Fe3Ge2O8 [P21/c] (at 300 kelvin) was studied in r2SCAN+U, where its lattice thermal conductivity equals 6.8 W/(m K), its isotopically pure lattice thermal conductivity equals 6.9 W/(m K), its lattice thermal conductivity in 100 nm grains equals 4.1 W/(m K), its lattice thermal diffusivity equals 2.5 mm²/s, its isochoric heat capacity equals 2.76 MJ/(m³ K) and its heat capacity weighted anharmonic linewidth percent of frequency equals 1.6.
Within r2SCAN, Sr2PdHfO6 [P21/c] is found to have a strongest infrared line of 570 cm-1, a strongest infrared line's intensity of 2421 km/mol, a total infrared intensity of 11996 km/mol and a highest polar longitudinal frequency of 736 cm-1.
Gd3MnGaS7 [P63] was studied in r2SCAN, where its mean phonon frequency (Gd) equals 98 cm-1, its mean phonon frequency (Mn) equals 149 cm-1, its mean phonon frequency (Ga) equals 188 cm-1 and its mean phonon frequency (S) equals 238 cm-1.
CsPt2Se3 [R-3m] (at 300 kelvin) was studied in r2SCAN+rVV10, where its median free path (heat carriers) equals 24 nm, its median speed (heat carriers) equals 1.4 km/s and its median lifetime (heat carriers) equals 16 ps.
Conduction-band electrons in KNdTe2 [R-3m] was studied in HSE06, where its highest power factor over relaxation time (300 K) equals 13 ×10¹⁰ W/(m K² s), its highest power factor over relaxation time (600 K) equals 35 ×10¹⁰ W/(m K² s) and its highest power factor over relaxation time (900 K) equals 62 ×10¹⁰ W/(m K² s).
Conduction-band electrons in SbS2 [C2/m] was studied in HSE06+SOC, where its Seebeck coefficient at 300 K (doping 1e+18 per cm³) equals -457 μV/K, its Seebeck coefficient at 300 K (doping 1e+19 per cm³) equals -268 μV/K, its Seebeck coefficient at 300 K (doping 1e+20 per cm³) equals -125 μV/K and its Seebeck coefficient at 300 K (doping 1e+21 per cm³) equals -47 μV/K.
Within r2SCAN, high-pressure cubic PdF2 is found to have a rms displacement along one axis at 0 K (Pd) of 0.036 Å and a rms displacement along one axis at 0 K (F) of 0.062 Å.
BiNi2BP2O10 [P21/m] was studied in r2SCAN+U, where its rms displacement at 298 K (O, a) equals 0.079 Å, its rms displacement at 298 K (O, b) equals 0.084 Å and its rms displacement at 298 K (O, c) equals 0.082 Å.
Within r2SCAN, Na2Al(OH)4Cl [P4/nmm] is found to have a highest phonon frequency of 3719 cm-1, a highest longitudinal phonon frequency at gamma of 3719 cm-1, a mean phonon frequency of 766 cm-1, a Debye temperature of the mean phonon frequency of 1469 K, a widest phonon gap of 2595 cm-1 and a zero point energy of 142.4 meV/atom.
Within r2SCAN+rVV10 and r2SCAN, Rb2Te [P63/mmc] is found to have an electron Frohlich coupling of 2.58, an electron polaron binding of 32 meV, an electron polaron mass of 0.42 m_e, a hole Frohlich coupling of 4.03, a hole polaron binding of 52 meV and a mean longitudinal polar phonon of 12 meV.
Ni5Al3 [Cmmm] was studied in r2SCAN, where its rms displacement along one axis at 298 K (Ni) equals 0.068 Å and its rms displacement along one axis at 298 K (Al) equals 0.070 Å.
Hole carriers in rhombohedral BaCeO3 was studied in HSE06+SOC, where its highest power factor over relaxation time (300 K) equals 12 ×10¹⁰ W/(m K² s), its highest power factor over relaxation time (600 K) equals 33 ×10¹⁰ W/(m K² s) and its highest power factor over relaxation time (900 K) equals 49 ×10¹⁰ W/(m K² s).
Conduction-band electrons in AgScTe2 [P-3m1] was studied in r2SCAN+SOC (remark: The undoped crystal's own electrons and holes change the coefficient by 10 μV/K or more up to 10¹⁸ per cm³ at 300 K, up to 10²⁰ at 600 K and up to 10²⁰ at 900 K, and the second set's often at heavier doping and lower temperature too. Those values, of which some even have their sign reversed, hang on the gap, and on giving electrons and holes the same relaxation time. r2SCAN usually makes a gap too narrow. HSE06 gives these bands a gap of 0.52 eV), where its Seebeck coefficient at 900 K (doping 1e+18 per cm³) equals 25 μV/K, its Seebeck coefficient at 900 K (doping 1e+19 per cm³) equals -16 μV/K, its Seebeck coefficient at 900 K (doping 1e+20 per cm³) equals -237 μV/K and its Seebeck coefficient at 900 K (doping 1e+21 per cm³) equals -153 μV/K.
Hole carriers in Ta2Pt3S8 [Pbam] was studied in r2SCAN+SOC (remark: The undoped crystal's own electrons and holes change the coefficient by 10 μV/K or more up to 10¹⁸ per cm³ at 600 K and up to 10¹⁹ at 900 K, and the second set's often at heavier doping and lower temperature too. Those values, of which some even have their sign reversed, hang on the gap, and on giving electrons and holes the same relaxation time. r2SCAN usually makes a gap too narrow. HSE06 gives these bands a gap of 1.15 eV), where its Seebeck coefficient at 300 K (doping 1e+18 per cm³) equals 553 μV/K, its Seebeck coefficient at 300 K (doping 1e+19 per cm³) equals 355 μV/K, its Seebeck coefficient at 300 K (doping 1e+20 per cm³) equals 159 μV/K and its Seebeck coefficient at 300 K (doping 1e+21 per cm³) equals 37 μV/K.
Within r2SCAN+rVV10, In2SiS3 [P-1] is found to have a volume of 25.1 Å³ per atom.
Within r2SCAN, BaGaSnH [P3m1] is found to have a rms displacement at 298 K (Ba, c) of 0.113 Å, a rms displacement at 298 K (Ba, perpendicular to c) of 0.100 Å, a rms displacement at 298 K (Ga, c) of 0.115 Å, a rms displacement at 298 K (Ga, perpendicular to c) of 0.095 Å, a rms displacement at 298 K (Sn, c) of 0.108 Å and a rms displacement at 298 K (Sn, perpendicular to c) of 0.091 Å.
Within HSE06+SOC, holes in BaCa3Si10O6N12 [P1] is found to have a highest power factor over relaxation time (300 K) of 6.0 ×10¹⁰ W/(m K² s), a highest power factor over relaxation time (600 K) of 10 ×10¹⁰ W/(m K² s) and a highest power factor over relaxation time (900 K) of 12 ×10¹⁰ W/(m K² s).
Sc3Mg3PdPt2 [P-62m] was studied in PBEsol+SOC, where its superconducting gap equals 0.40 meV, its gap spread equals 29 %, its London penetration depth equals 93 nm, its coherence length equals 72 nm, its Sommerfeld coefficient with phonon enhancement equals 36 mJ/(K² mol of formula units) and its states of both spins at Fermi level equals 0.97 per eV per atom.
Ti(PO4)F [C2/c] (at 300 kelvin) was studied in r2SCAN, where its median speed (heat carriers along the worst direction) equals 2.0 km/s and its median lifetime (heat carriers along the worst direction) equals 4.5 ps.
Within PBEsol+SOC, CaAu5 [F-43m] is found to have a root mean square Fermi speed of 0.70 ×10⁶ m/s, a coupling weighted logarithmic mean phonon energy of 5.3 meV, a coupling weighted root mean square phonon energy of 7.7 meV, a lambda times mean square phonon energy of 24 meV², a phonon energy below which half of lambda lies of 4.3 meV and a highest phonon energy of 28 meV.
Hole carriers in fergusonite TmNbO4 was studied in HSE06, where its highest power factor over relaxation time (300 K) equals 9.4 ×10¹⁰ W/(m K² s), its highest power factor over relaxation time (600 K) equals 26 ×10¹⁰ W/(m K² s) and its highest power factor over relaxation time (900 K) equals 35 ×10¹⁰ W/(m K² s).
MgPt5P [P4/mmm] was studied in r2SCAN, where its plasma energy equals 4.5 eV, its root mean square Fermi speed equals 0.53 ×10⁶ m/s, its coupling weighted logarithmic mean phonon energy equals 13 meV, its coupling weighted root mean square phonon energy equals 18 meV, its lambda times mean square phonon energy equals 79 meV² and its phonon energy below which half of lambda lies equals 12 meV.
Conduction-band electrons in LiCl·H2O [Cmcm] was studied in r2SCAN+SOC, where its Seebeck coefficient at 900 K (doping 1e+18 per cm³) equals -541 μV/K, its Seebeck coefficient at 900 K (doping 1e+19 per cm³) equals -345 μV/K and its Seebeck coefficient at 900 K (doping 1e+20 per cm³) equals -162 μV/K.
Within r2SCAN+rVV10, CuInSiSe4 [I-4] (at 600 kelvin) is found to have a lattice thermal conductivity of 2.2 W/(m K), an isotopically pure lattice thermal conductivity of 2.3 W/(m K), a lattice thermal conductivity in 100 nm grains of 1.4 W/(m K), a lattice thermal diffusivity of 1.4 mm²/s, an isochoric heat capacity of 1.65 MJ/(m³ K) and a heat capacity weighted anharmonic linewidth percent of frequency of 4.3.